Computed values

Formula; Symmetry; Method; Result
CrYKCl6; C2/c; HSE06; sizes of the largest moments within atomic spheres (Cr) 3.47 μB
MgV3O9; C2/c; HSE06; "sizes of the largest moments within atomic spheres (O) 0.45 μB; sizes of the largest moments within atomic spheres (V) 0.17 μB"
TiLiI4; P2/m; HSE06; sizes of the largest moments within atomic spheres (Ti) 0.94 μB
perovskite-type Ta2CuO6; Pmmm; HSE06; sizes of the largest moments within atomic spheres (Cu) 0.76 μB
PtFeO4; Cmmm; HSE06; "sizes of the largest moments within atomic spheres (Fe) 3.90 μB; sizes of the largest moments within atomic spheres (Pt) 0.20 μB; sizes of the largest moments within atomic spheres (O) 0.18 μB"
Mn6Mg4RbO15; Im-3m; HSE06; sizes of the largest moments within atomic spheres (Mn) 3.09 μB
MoMgCsF6; Imma; HSE06; sizes of the largest moments within atomic spheres (Mo) 1.73 μB
NiNbO4; C2/m; HSE06; sizes of the largest moments within atomic spheres (Ni) 0.94 μB